With RPBE-D3//r²SCAN+rVV10, we obtain for HfCp(NMe2)3 adsorbed on Ge(100)-(2×1), with one OH and one H on each dimer, and every OH on the same side of the row (intact molecule, surface coverage 0.78 nm^-2) (remark: not checked against measurements; partly dissociated, with a bond stretched by over 18%; at best metastable, as a reacted form is lower in r2SCAN+rVV10) an adsorption energy (negative if bound) of -0.65 eV. Calculations on HCOOH_ad on the molybdenum (321) facet already bearing Cp ligands at a surface density of 2.4 nm⁻² (simulation cell of 1.67 nm² in the surface plane) with RPBE//rev-vdW-DF2 (remark: the same calculation in rev-vdW-DF2 missed its lab check on clean surfaces; the layer has a lower arrangement that the search missed) yield an adsorption energy E$_{ads}$ (negative = bound) of -0.41 eV. With optB88-vdW//rev-vdW-DF2, we obtain for AlCl3/RuAl(100) (Al-terminated, Al precoverage 14.9 nm⁻²) (A = 1.07 nm²) (remark: the same calculation in rev-vdW-DF2 missed its lab check on clean surfaces; the layer is metastable) an adsorption energy E$_{ads}$ (negative = bound) of -1.59 eV and a change in adsorbate binding energy from the clean surface (positive = weakened, negative = strengthened) of 0.98 eV. With r²SCAN+rVV10, we obtain for RuCp2 adsorbed on GaN(0001), with three F for every four top Ga atoms (intact molecule, surface coverage 0.95 nm^-2) (remark: not checked against measurements; the slab has an unscreened polarization field; a bond of the surface opens) an adsorption energy (negative if bound) of -1.59 eV.